First-principles data

Crystal; Case; Method; Result
monoclinic P21/c HfO2 co-doped with Ga (9.38%) and V (9.38%) on the cation sublattice; fully relaxed, single Hf26Ga3V3O64 SQS; r²SCAN+rVV10; "⟨Z*⟩ of Ga 3.44 e; ⟨Z*⟩ of Hf 5.23 e; ⟨Z*⟩ of V 5.42 e; ⟨Z*⟩ of O -2.54 e"
Ca and Si co-doped wurtzite GaN (8.33% and 8.33% of cation sites, respectively); (0001) growth plane, 0% biaxial strain, disorder represented by a single quasi-random Ga40Ca4Si4N48 supercell; r²SCAN+rVV10; "average Born dynamical charge of Ga transverse to the c axis 2.65 e; mean Born effective charge of gallium parallel to the c axis 2.78 e; average Born dynamical charge of Ca transverse to the c axis 2.16 e; mean Born effective charge of calcium parallel to the c axis 2.27 e; average Born dynamical charge of Si transverse to the c axis 3.19 e; mean Born effective charge of silicon parallel to the c axis 3.26 e"